First-principles data

| crystal | system | theory | remark | mean nearest-neighbor distance of B [Å] | shortest nearest-neighbor distance of B [Å] | longest nearest-neighbor distance of B [Å] | displacement of B from the lattice site [Å] | mean nearest-neighbor distance of the replaced atom in the undoped host [Å] | mean linear lattice strain if the cell were freed [%] |
|---|---|---|---|---|---|---|---|---|---|
| β-Ga2O3 (C2/m) with B on 1.67% of the Ga sites (6.3×10²⁰ cm⁻³) | periodic array of neutral dopants, site beside 4 O, at the undoped r2SCAN lattice, site symmetry m | r2SCAN | not checked against measurements; another form is close in energy, and other methods may prefer it | 1.684 | 1.388 | 2.522 | 0.57 | 1.847 | -0.128 |